Q: What does r²SCAN+rVV10//rev-vdW-DF2 give for the reaction RuF5* → RuF4* + F* on Ru(0001) precovered with 13.8 Al per nm² (1.02 nm² cell) (remark: the same calculation in rev-vdW-DF2 missed its lab check on clean surfaces' barriers; an adsorbed state may be short-lived; it may split as it lands; further bonds break past the saddle)?
A: The transition-state energy relative to the adsorbed reactant is 0.10 eV.

Q: What does optB88-vdW//rev-vdW-DF2 give for the reaction Ni(tmeda)(CH3)Cl* → Ni(tmeda)Cl* + CH3* on Al-terminated NiAl(100) (tmeda: tetramethylethylenediamine) (remark: the same calculation in rev-vdW-DF2 missed its lab check; a bond is so stretched that an adsorbate may be little more than its pieces; the saddle has no imaginary mode on a rigid slab)?
A: The transition-state energy relative to the adsorbed reactant is 0.32 eV.

Q: What does rev-vdW-DF2 give for the H-transfer step from adsorbed COH to the Ir(100) surface, COH* → CO* + H* (remark: this method missed its lab check)?
A: The transition-state energy relative to the adsorbed reactant is 0.84 eV.

Task: estimate the rev-vdW-DF2 result for the bond-breaking step CH3OH* → CH2OH* + hydrogen adatom on molybdenum (110) with a preadsorbed (CH3)3CN density of 2.9 nm⁻² (slab area 1.75 × 10⁻¹⁴ cm² per cell) (remark: this method missed its lab check on clean surfaces' barriers).
Answer: transition-state energy relative to the adsorbed reactant 0.81 eV, transition-state energy relative to the separately adsorbed products 1.52 eV and saddle-point energy with respect to the gaseous reactant 0.34 eV

Task: estimate the r²SCAN+rVV10//rev-vdW-DF2 result for the reaction H2O* → OH* + H* on Rh(111) precovered with 1.3 hfac per nm² (1.57 nm² cell, hfac: hexafluoroacetylacetonate) (remark: the same calculation in rev-vdW-DF2 missed its lab check on clean surfaces' barriers; the slab's lower magnetic state isn't used).
Answer: transition-state energy relative to the adsorbed reactant 1.36 eV and transition-state energy relative to the separately adsorbed products 1.05 eV

Task: estimate the optB88-vdW//rev-vdW-DF2 result for the reaction Mo((CH3)3CN)2* → Mo((CH3)3CN)* + (CH3)3CN* on Mo/Si-terminated tetragonal MoSi2(110) (remark: the same calculation in rev-vdW-DF2 missed its lab check).
Answer: transition-state energy relative to the adsorbed reactant 1.39 eV